DFT results

At the r²SCAN level, TiMn6Sn4As2 (P6/mmm) shows a net spin moment of 0.00 Bohr magnetons per atom.
According to r2SCANh, Mg3P2 (Pn-3m) has a net spin moment of 0.00 Bohr magnetons per atom.